Simulation summary

orthorhombic Cu1 In1 S4 Y2 (Cmcm) / HSE06+SOC / undoped carriers of each sign (600 K): 1.1e+14 per cm³
tetragonal Fe2 Ni9 Sn1 (P4/mmm) / r2SCAN+SOC / orbital moments (spins along c, Fe): 0.052 μB / orbital moments (spins along a, Fe): 0.051 μB
Y7RuBr12 (R-3) / HSE06 / theoretical band gap: 0.16 eV
tetragonal Hf2 Pt2 Sn1 (P4/mbm) / r2SCAN / field gradient Vzz (Hf): 25.8 ×10²¹ V/m² / field gradient's asymmetry (Hf): 0.44 / quadrupole coupling size (Hf): 2101 MHz / highest NQR line (Hf): 441 MHz / field gradient Vzz (Pt): -17.3 ×10²¹ V/m² / field gradient's asymmetry (Pt): 0.53